Simulation summary

Q: What does PBE plus HSE06's difference at one k-point, with HSE06 band edges give for the Te impurity in 7-µm-thick silicon with a doping concentration of 6 × 10¹⁴ cm⁻³?
A: The first level above the valence band edge is 0.643 eV and the position of the last level below the conduction band minimum (CBM) is 0.210 eV.